Calculated properties

Formula & Symmetry & Case & Method & Remark & Result \\
\hline
Ti2NiB2 & P4/mbm & Pd substituting for Ni, 1 in 8 & HSE12s & - & electronic density of states near the Fermi level (within about 0.4 eV) 0.360 states/eV per atom \\
ScAl3Ir2CoNi & #8 & - & DFT-HSE06 & - & electronic density of states near the Fermi level (within about 0.4 eV) 0.242 states/eV per atom \\
TaSn2Pt2Se10 & P-3m1 & - & HSE06+D3(BJ) & - & electronic density of states near the Fermi level (within about 0.4 eV) 0.149 states/eV per atom \\
Ca3Pd2Ag & #123 & - & N12 & - & electronic density of states near the Fermi level (within about 0.4 eV) 0.424 states/eV per atom \\
Y4FeGa12 & #229 & neutral Y monovacancy (V_{Y}), supercell of 34 atoms & DFT-HSE06 & doubtful & electronic density of states near the Fermi level (within about 0.4 eV) 0.281 states/eV per atom; total magnetization of the cell 5.113 μ_B \\
CoCuInBi & #31 & - & DFT (LDA) & - & electronic density of states near the Fermi level (within about 0.4 eV) 0.628 states/eV per atom \\
SrMgAl3 & I-4m2 & neutral Al interstitial, 45-atom cell & DFT-PBEsol & - & electronic density of states near the Fermi level (within about 0.4 eV) 0.335 states/eV per atom \\
pyrochlore Y2V2O7 & - & Ta dopant on a vanadium site (Ta_{V}), site fraction 1/8 & MS0 & doubtful: the average over energy may be far from the value at the Fermi level itself, and can even change the other way & electronic density of states near the Fermi level (within about 0.4 eV) 0.108 states/eV per atom \\
TiNb2Ga4 & #139 & - & r²SCAN+D3(BJ) & - & electronic density of states near the Fermi level (within about 0.4 eV) 0.369 states/eV per atom \\
HfZr2AuN & P4/mmm & - & DFT-r2SCAN & - & electronic density of states near the Fermi level (within about 0.4 eV) 0.587 states/eV per atom; Hill shear modulus 85.09 GPa; polycrystalline Young's modulus (Hill) 219.7 GPa; mixing energy relative to Hf3AuN and Zr3AuN in the Pm-3m structure -0.283 meV/atom; Poisson's ratio (Voigt–Reuss–Hill average) 0.291; longitudinal wave speed c_L in a polycrystal 5.130 km/s \\
Hf2InAl & P4/mmm & - & DFT-PBEsol & - & electronic density of states near the Fermi level (within about 0.4 eV) 0.649 states/eV per atom; Hill shear modulus 54.37 GPa; polycrystalline Young's modulus (Hill) 140.5 GPa; stiffness matrix element C11 190.6 GPa; stiffness matrix element C12 78.31 GPa; stiffness matrix element C13 74.16 GPa \\
PtTe & #166 & Sn dopant on a Pt site (Sn_{Pt}), 12.5% Sn substitution & rVV10 & - & electronic density of states near the Fermi level (within about 0.4 eV) 0.560 states/eV per atom \\
Hf6RuAl2 & #189 & neutral Ru antisite on the Hf site (Ru_{Hf}) (13-fold site), supercell of 27 atoms & DFT-r2SCAN & - & electronic density of states near the Fermi level (within about 0.4 eV) 0.836 states/eV per atom \\
Li3Ag2Cu & #38 & - & AM05 & - & electronic density of states near the Fermi level (within about 0.4 eV) 0.308 states/eV per atom \\
CrB-type niobium monoboride & #63 & Pd dopant on a Nb site (Pd_{Nb}), site fraction 1/14 & DFT-r2SCAN & - & electronic density of states near the Fermi level (within about 0.4 eV) 0.295 states/eV per atom \\
V2NbMoTe8 & #25 & neutral interstitial H atom (H_{i}), supercell of 24 atoms & BEEF-vdW & - & electronic density of states near the Fermi level (within about 0.4 eV) 0.462 states/eV per atom; DOS spin polarization near E_F -6.19 %; total magnetization of the cell 3.55 μ_B; highest spin moment of any atom 1.004 μ_B \\